Task: estimate the r2SCAN result for Sr2Co2N3 in P-4m2.
Answer: total magnetic moment per atom 0.00 μB/atom

Task: estimate the r2SCAN result for Sc2BiS in R-3m.
Answer: total magnetic moment per atom 0.00 μB/atom

Q: What does r2SCAN+rVV10 give for Zr3Se5 in P-1?
A: The total magnetic moment per atom is 0.00 μB/atom.

Task: estimate the r2SCAN result for Ca3Sb in I4/mmm.
Answer: total magnetic moment per atom 0.00 μB/atom

Task: estimate the r2SCAN result for CoFe3Te4 in P2/m.
Answer: total magnetic moment per atom 0.00 μB/atom

Q: What does HSE06 give for Ga3AlN4 in Pmn21?
A: The total magnetic moment per atom is 0.00 μB/atom.

Task: estimate the r2SCAN result for Al2BN3 in R3m.
Answer: total magnetic moment per atom 0.00 μB/atom

Q: What does r2SCAN+rVV10 give for Co3In3P4 in P21/m (remark: the magnetic order is undecided)?
A: The total magnetic moment per atom is 0.04 μB/atom.

Task: estimate the r2SCAN+rVV10 result for Ba2Zn11Mn2As2Te6Se6 in P222_1.
Answer: total magnetic moment per atom 0.00 μB/atom

Task: estimate the r2SCAN result for TcO3 in Pm-3m.
Answer: total magnetic moment per atom 0.00 μB/atom

Task: estimate the r2SCAN result for LaMnN2 in C2.
Answer: total magnetic moment per atom 0.00 μB/atom

Q: What does r2SCAN+rVV10 give for BiCuTiO4 in P2_1?
A: The total magnetic moment per atom is 0.00 μB/atom.